1. a-InGaZnO₄ cooled at a rate of 270 × 10¹² K/s, O atom (bonded to 2 In and 1 Zn; to 2 In and 2 Zn without the defect; 3.19 Å from the defect) at interstitial H (charge -1; as H on metal; nearest metals Zn at 1.6 Å, In at 1.8 Å, Zn at 3.0 Å, Ga at 3.2 Å and In at 3.3 Å): DFT (r2SCAN) (remark: such values missed their lab check; a learned potential made the glass; usually not the lowest form at this charge; includes a lasting rearrangement of the glass) quadrupole coupling C_Q of ¹⁷O 4.18 MHz, field-gradient asymmetry η 0.68